Computed values

crystal & space group & case & theory & result \\
\hline
Ge & Fd$\bar{3}$m & Fe substituting for Ge at an undissociated screw dislocation, Burgers vector 1/2⟨110⟩, line along ⟨110⟩, core structure: glide set, reconstructed with a double period, one defect per 16.1 Å of line & r2SCAN meta-GGA & distance from Fe to its nearest atom (in the bulk, charge -1) 2.41 Å; Löwdin charge of Fe (in the bulk, charge -1) 1.01 e; Hirshfeld moment of Fe (in the bulk, charge -1) 3.52 μB \\
SiC & F-43m & Fe on Si's site at the Si core of the 90° Shockley partial, Burgers vector 1/6⟨112⟩, line along ⟨110⟩, glide plane (111), core structure: glide set, with the double-period reconstruction, one defect per 12.3 Å of line & r2SCAN meta-GGA & distance from Fe to its nearest atom (at the core, charge 0) 1.91 Å; Löwdin charge of Fe (at the core, charge 0) 1.15 e; Hirshfeld moment of Fe (at the core, charge 0) 3.20 μB; distance of its best site from the core's centre (charge 0) 0.8 Å; excess Voronoi volume of its best site in the clean core (charge 0) 11.7 % \\